Computed values

ordered Al0.25In0.75N (P3m1); PBE; average volume per atom 14.7 A^3/atom
TiHf2N3 (Immm); MACE-MPA-0 (machine-learned potential); formation energy per atom -1.79 eV/atom
beta-GaSe (P63/mmc), sheet, 2 layers; r²SCAN; IP 5.75 eV; vs lab value: GaSe (phase not stated): ionisation energy 5.4 eV
ordered Si0.5Ge0.5O2 (C2221); PBE+D3 (remark: doubtful: it includes the strain energy of another functional's geometry); formation energy per atom -2.22 eV/atom